First-principles data

According to r2SCAN ΔSCF on r2SCAN+rVV10 geometries, a surface W atom (bonded to 10 W, and to 2 C and Hf of the adsorbate; 0.1 Å above the adsorbate-free surface's top heavy atom) beside reacted HfCp2Me2 (split into C10H10Hf (on W) and 2 × CH3 (on W)) on clean (110) surface of tungsten (surface coverage 0.88 nm⁻²) (remark: its lab check passed, but had no case like this; other products may be lower) has a W 4f7/2 BE (vs. E_F, one-point calibration to experiment) of 31.30 eV, a W 4f7/2 CLS relative to the substrate component of -0.09 eV, an initial-state contribution to the W 4f7/2 core-level shift relative to the substrate peak of 0.01 eV and a W 4f7/2 final-state shift vs. the substrate line of -0.10 eV.